Co₆Sn₂N (Fm3̄m); r2SCAN; volume per atom 12 Å^3/atom
Ca7BiGa16Se16S16 (P2); r2SCANh; volume per atom 24 Å^3/atom
NiBe₃Zn₂ (R3̄m); r2SCAN; volume per atom 10 Å^3/atom
AlMoO₅ (C2/c); r2SCAN+U; volume per atom 14 Å^3/atom
CsTh2As2P (P-3m1); r2SCAN; volume per atom 32 Å^3/atom
PbPtSnO₆ (P4₂nm); r2SCAN+rVV10; volume per atom 12 Å^3/atom
LaGeSe₃ (P2₁/c); r2SCAN+rVV10; volume per atom 27 Å^3/atom
Ca₂PbTiSi₂O₁₀ (P1̄); r2SCAN; volume per atom 12 Å^3/atom